Calculated properties

When Mg2Cd5STe6 (space group R3m) (+2.4% biaxial strain in the (0001) plane, other dimensions held) is calculated with DFT (PBEsol), the elastic strain energy is 10.47 meV/atom and the half-trace of the in-plane stress tensor (compression negative) is 2.049 GPa.
When Cd5S3Te2 (space group I-4m2) is calculated with rev-vdW-DF2, the elastic stiffness coefficient c13 is 40.54 GPa, the elastic stiffness coefficient c33 is 52.97 GPa, the elastic stiffness coefficient c44 is 17.53 GPa, the ν_VRH is 0.368, the polycrystalline longitudinal elastic wave velocity vl is 3.552 km s⁻¹ and the aggregate shear-wave velocity VS is 1.623 km s⁻¹.
We ran r2SCAN+D3(BJ)-ATM on Cu3Sn4 (space group C2/m) and found that its D(E) averaged from about 0.2 eV below to about 0.2 eV above EF is 0.336 states/eV per atom.
We ran DFT (r2SCAN) on scandium monogermanide (ScGe) (space group P21/m) and found that its V/N is 19.1 Å³/atom.
When YHgO6I (space group P312) is calculated with rVV10, the V/N is 14.2 Å³/atom.
When BaPtAl2 (space group R3m) is calculated with DFT (r2SCAN), the bulk resistivity × MFP, basal plane is 19.58 10⁻¹⁶ Ω m² and the ρλ along the c-axis is 17.23 10⁻¹⁶ Ω m².
We ran DFT (r2SCAN) on SrMg6Al2 (space group P4/mmm) and found that its heat of formation is -0.08 eV atom⁻¹.
We ran r2SCAN+D3(BJ) on Ag2CuPSe4 (space group I-4) and found that its V/N is 22.8 Å³/atom.